Simulation summary

crystal, space group, case, functional, result
hexagonal Sc2Ga, #194, -, GGA-PBEsol, density of states within about 0.2 eV of the Fermi energy 1.393 states/eV per atom
tetragonal NiMo2, #139, -, GGA-PBE, density of states within about 0.2 eV of the Fermi energy 1.499 states/eV per atom; average Fermi velocity 1.958 10⁵ m/s
trigonal Au3CdSn, #156, -, LDA, density of states within about 0.2 eV of the Fermi energy 0.261 states/eV per atom
orthorhombic ZrTi2VSi4, #25, at p = 8 GPa, r²SCAN, density of states within about 0.2 eV of the Fermi energy 0.477 states/eV per atom